{"formula": "Cs2Cu3NiF10", "sg": "C2/m", "xc": "r2SCAN+U", "net magnetization [μ_B/atom]": 0.06}
{"formula": "La2WO6", "sg": "Pmn21", "case": "(010) facet", "xc": "r2SCAN", "surface energy per unit area [J/m^2]": 0.65}
{"formula": "Y6Cu2Ag", "sg": "Immm", "case": "(100) surface", "xc": "r2SCAN+rVV10", "E_vac − EF [eV]": 3.01}
{"formula": "Sc2Mn3Ir", "sg": "C2/m", "case": "(11-1) facet", "xc": "r2SCAN", "surface energy per unit area [J/m^2]": 1.88}
{"formula": "PrPa15N16", "sg": "Im-3m", "xc": "PBEsol", "volume per atom [Å^3/atom]": 14.8}
{"formula": "Hf3Ni7", "sg": "P-1", "case": "(001) facet, no spin", "xc": "r2SCAN", "surface energy per unit area [J/m^2]": 2.28}
{"formula": "TaMnCo4", "sg": "F-43m", "xc": "r2SCAN", "theoretical density [g/cm3]": 10.62, "E_compound − E_competing phases [meV/atom]": 36, "E_coh per atom [eV atom⁻¹]": 5.17, "electronic DOS g(EF) [per eV per atom]": 0.85}
{"formula": "MnPd7", "sg": "Fm-3m", "case": "(111) facet", "xc": "RPBE", "C adsorption energy (RPBE) [eV]": 2.36}
{"formula": "CuGa2O4", "sg": "I41/amd", "xc": "r2SCAN+rVV10", "theoretical density [g/cm3]": 6.26, "E_coh per atom [eV atom⁻¹]": 4.78, "experiment": "CuGa2O4 (spinel, Fd-3m): density 6.17 g/cm³ (X-ray density)"}
{"formula": "orthorhombic CaGeO3 perovskite", "case": "oxygen self-interstitial", "xc": "the study of a defect (r2SCAN, against HSE06's band edges)", "defect formation energy E_f (EF at midgap, most favorable chemical potentials) [eV]": 3.71, "interstitial formation energy at mid-gap (elemental reference) [eV]": 2.61}
{"formula": "GeV3O9", "sg": "Cc", "xc": "r2SCAN+U", "volume per atom [Å^3/atom]": 14.6}
{"formula": "In31AlO48", "sg": "R3", "xc": "r2SCANh", "volume per atom [Å^3/atom]": 12.5}
{"formula": "Pt3Ge2", "sg": "Pnma", "case": "(102) facet", "xc": "r2SCAN", "ΔE_ads of undissociated H2S at the r²SCAN level [eV]": -0.41}
{"formula": "Fe5Ni6Ge", "sg": "P4/mmm", "case": "elements: metals", "xc": "r2SCAN", "lowest antisite pair formation energy [eV]": -0.27}
{"formula": "KAg2Te2", "sg": "P21/m", "xc": "r2SCAN+rVV10", "volume per atom [Å^3/atom]": 27.8}
{"formula": "MgCd2S3", "sg": "Cmc21", "xc": "the study of doping limits (r2SCAN+rVV10, against HSE06's band edges)", "EF − EV at the p-type doping limit [eV]": 0.13, "E_CBM − E_pin for n-type doping [eV]": -0.43}